First-principles data

| Formula | Space group | Functional | Bulk modulus [GPa] |
|---|---|---|---|
| FeRh$_{2}$Ga$_{3}$ | P4/mmm, #123 | HSE06 hybrid DFT | 212 |